* CrMn2Ru in P4/mmm, #123: r²SCAN Cr 3d orbital occupancy per atom 5.0, occupied Cr 3d band center relative to the Fermi level -2.71 eV, Mn 3d orbital occupancy per atom 5.6, occupied Mn 3d band center relative to the Fermi level -2.93 eV, Ru 4d orbital occupancy per atom 7.6, occupied Ru 4d band center relative to the Fermi level -2.40 eV